Computed values

According to GGA-PBEsol, sodium incorporated on the calcium sublattice in Sn2CaSrO6 in Pmn2_1 (1 out of 4) (remark: doubtful) has a net spin magnetisation per cell of 0.193 Bohr magnetons and a maximum local spin moment of 0.014 Bohr magnetons. At the r²SCAN level, indium incorporated on the tantalum sublattice in beta-TaNO in P2_1/c (1 out of 8) shows a net spin magnetisation per cell of 2 Bohr magnetons and a maximum local spin moment of 0.398 Bohr magnetons. According to GGA-PBEsol, iron incorporated on the copper sublattice in wurtz-stannite HgCu2SiSe4 (1 out of 8) has a net spin magnetisation per cell of 3.074 Bohr magnetons and a maximum local spin moment of 2.644 Bohr magnetons. According to r²SCAN, indium incorporated on the mercury sublattice in HgLi2Br4 in P-42m (1 out of 4) has a net spin magnetisation per cell of 1 Bohr magnetons and a maximum local spin moment of 0.311 Bohr magnetons. At the MS0 level, neutral antisite silver on the aluminum sublattice (site 1 of 2) in Al2AgLiSe4 in I-4 (32-atom supercell) shows a net spin magnetisation per cell of 1.999 Bohr magnetons and a maximum local spin moment of 0.241 Bohr magnetons. According to r²SCAN, a neutral Fe-on-Ca antisite in Ca2FeSbO6 in P21/c (40-atom cell) (remark: not the ground state) has a net spin magnetisation per cell of 24 Bohr magnetons and a maximum local spin moment of 4.047 Bohr magnetons. At the HSE level, a neutral vacancy on the selenium sublattice (next to 1 Ga and 3 V) in GaFeV3Se8 in R3m (26-atom supercell) shows a net spin magnetisation per cell of 16 Bohr magnetons and a maximum local spin moment of 3.278 Bohr magnetons. According to r²SCAN, N substituting for O (next to 2 Ni and 1 Te) in NiTeO4 in P21/c (1 in 24) has a net spin magnetisation per cell of 1 Bohr magnetons and a maximum local spin moment of 1.705 Bohr magnetons. According to r²SCAN+D3(BJ)-ATM, BiMg7Te8 in P-4m2 (well-separated dopants) has a net spin magnetisation per cell of 2 Bohr magnetons and a maximum local spin moment of 0.403 Bohr magnetons. According to GGA-PBEsol, titanium incorporated on the manganese sublattice in Heusler InCu2Mn (1 out of 8) (remark: doubtful) has a net spin magnetisation per cell of 25.72 Bohr magnetons. At the DFT-LDA level, phosphorus incorporated on the selenium sublattice (site 3 of 7) in Al3Ga5Se7S in P3m1 (3.57% P doping) shows a net spin magnetisation per cell of 0.999 Bohr magnetons and a maximum local spin moment of 0.406 Bohr magnetons. According to rMS-RPBEl, a neutral Al vacancy (next to 4 P) in Al5NP4 in I-4 (30-atom cell) has a net spin magnetisation per cell of 3.001 Bohr magnetons and a maximum local spin moment of 0.275 Bohr magnetons. At the r²SCAN level, a neutral hydrogen interstitial in zeta-V2O5 (42-atom supercell) shows a net spin magnetisation per cell of 1 Bohr magnetons and a maximum local spin moment of 0.621 Bohr magnetons. According to DFT-LDA, a neutral vacancy on the mercury sublattice (site 1 of 4) in Hg7STe6 in I-4m2 (28-atom supercell) (remark: doubtful) has a net spin magnetisation per cell of 0.000 Bohr magnetons. According to PBEsol+SOC, tin incorporated on the copper sublattice in CuSiO3 in P2_1/m (1 out of 6) (remark: not the ground state) has a net spin magnetisation per cell of 2.993 Bohr magnetons, a maximum local spin moment of 0.479 Bohr magnetons and a maximum absolute site-resolved orbital moment m_orb of 0.082 Bohr magnetons. According to mBEEF, bismuth incorporated on the zirconium sublattice in cubic ZrMgF6 (1 out of 4) has a net spin magnetisation per cell of 0.999 Bohr magnetons and a maximum local spin moment of 0.297 Bohr magnetons.